Calculated properties

A surface Mo atom (bonded to O and 10 Mo, and to C of the adsorbate; 1.0 Å below the adsorbate-free surface's top heavy atom) beside reacted GaEt3 (split into C4H10Ga (on O) and C2H5 (on Mo)) on Mo(110), with half a layer of O in threefold hollows (2×1) (coverage 0.89 per nm²) was studied in r2SCAN on r2SCAN+rVV10 geometries (remark: other products may be lower), where its Bader charge of Mo (ground state) equals 0.59 e and its Bader charge of Mo (with the core hole, counting its charge) equals 0.13 e.